Computed values

Ba₃Ga₂Ge₂ (Immm)
functional: r²SCAN
softest optical mode frequency at q = 0 (negative if unstable): 51.70 cm-1

ScPt₂Ga (P4/mmm)
functional: r²SCAN
softest optical mode frequency at q = 0 (negative if unstable): 86.61 cm-1

Ta₃Mo₅ (Imm2)
functional: GGA-PBEsol
softest optical mode frequency at q = 0 (negative if unstable): 93.20 cm-1

CaPdGaGe (R3m)
functional: PET-MAD-S 1.6 (machine-learned potential)
softest optical mode frequency at q = 0 (negative if unstable): 103.9 cm-1

Pb₃YTe₄ (Cmmm)
functional: PET-OMAD-S (machine-learned potential)
remark: doubtful: it relaxed to a cell whose proportions differ from the given one's by over 8%
softest optical mode frequency at q = 0 (negative if unstable): 14.72 cm-1

C6H6Ga2F2O4 (P-1)
functional: SevenNet-0+D3(BJ) (machine-learned potential)
softest optical mode frequency at q = 0 (negative if unstable): 56.96 cm-1

CuCoCl₃I (P1)
functional: SevenNet-l3i5 (machine-learned potential)
softest optical mode frequency at q = 0 (negative if unstable): 31.40 cm-1

Nb3V2W3 (Immm)
functional: GGA-PBEsol
softest optical mode frequency at q = 0 (negative if unstable): 94.43 cm-1

CdSn5Te6 (C2/m)
functional: MACE-MPA-0 (machine-learned potential)
softest optical mode frequency at q = 0 (negative if unstable): 21.13 cm-1

LaH₂Br (R3̄m)
functional: PBEsol+D3(BJ)
softest optical mode frequency at q = 0 (negative if unstable): 46.21 cm-1

Ru₆Zn₅P (Immm)
functional: PET-OMat-S (machine-learned potential)
softest optical mode frequency at q = 0 (negative if unstable): 51.92 cm-1

C₁₆H₂₂Br₆F₂Sb₂Sn (P1̄)
functional: rVV10
softest optical mode frequency at q = 0 (negative if unstable): 27.88 cm-1

Pt₂VNiGe₂ (P4̄m2)
functional: MACE-MPA-0 (machine-learned potential)
softest optical mode frequency at q = 0 (negative if unstable): 49.97 cm-1

Ta₄Cu (I4/m)
functional: PET-OMat-S (machine-learned potential)
softest optical mode frequency at q = 0 (negative if unstable): 96.54 cm-1

Ce₃ZnN (P4/mmm)
functional: GGA-PBEsol
softest optical mode frequency at q = 0 (negative if unstable): 83.77 cm-1

Mg2FeH6 (Fm-3m), +2.25% shear strain between [110] and [001]
functional: r²SCAN
softest optical mode frequency at q = 0 (negative if unstable): 166.5 cm-1

KCaSbBr₂Cl₄ (C2)
functional: GGA-PBEsol
softest optical mode frequency at q = 0 (negative if unstable): 28.64 cm-1

Mg₅HgSSe₅ (R3)
functional: PET-MAD-S 1.6 (machine-learned potential)
softest optical mode frequency at q = 0 (negative if unstable): 42.55 cm-1

PtAgRu₆ (P4/mmm)
functional: SevenNet-0 (machine-learned potential)
softest optical mode frequency at q = 0 (negative if unstable): -173.2 cm-1

Cs2USe4 (I4/mmm)
functional: HSE
softest optical mode frequency at q = 0 (negative if unstable): 44.70 cm-1

Pu (Fddd), +3.6% biaxial strain in the (010) plane, other dimensions held
functional: r²SCAN
remark: doubtful
softest optical mode frequency at q = 0 (negative if unstable): 97.03 cm-1

Ni₄GeS₄Se (R3m)
functional: PET-OMat-S (machine-learned potential)
softest optical mode frequency at q = 0 (negative if unstable): 61.83 cm-1

delafossite CuInO₂
functional: r²SCAN
softest optical mode frequency at q = 0 (negative if unstable): 121.9 cm-1

SrInSn₄ (Immm)
functional: MACE-MPA-0 (machine-learned potential)
softest optical mode frequency at q = 0 (negative if unstable): 41.04 cm-1

La3Rh4Ga4 (Immm)
functional: PET-OMAD-S (machine-learned potential)
remark: doubtful: it relaxed to a cell whose proportions differ from the given one's by over 8%
softest optical mode frequency at q = 0 (negative if unstable): -38.63 cm-1

Mg2MnAs2O8 (P-1)
functional: PET-OMat-S (machine-learned potential)
softest optical mode frequency at q = 0 (negative if unstable): -72.18 cm-1

1T-HfS₂
functional: optB88-vdW
softest optical mode frequency at q = 0 (negative if unstable): 146.8 cm-1

C₄H₁₂Br₆O₄Ta₂ (P1̄), at p = 1 GPa
functional: rVV10
softest optical mode frequency at q = 0 (negative if unstable): 31.06 cm-1

Cs2TlBr3 (Immm)
functional: vdW-DF2
softest optical mode frequency at q = 0 (negative if unstable): 30.02 cm-1

CoPd₃Ni₄ (I4/mmm)
functional: GGA-PBEsol
softest optical mode frequency at q = 0 (negative if unstable): 116.5 cm-1

Sc₅CoGa₄ (P4/mmm)
functional: SevenNet-0 (machine-learned potential)
softest optical mode frequency at q = 0 (negative if unstable): 41.84 cm-1

TiAgCuAl (F4̄3m)
functional: GGA-PBEsol
softest optical mode frequency at q = 0 (negative if unstable): 123.2 cm-1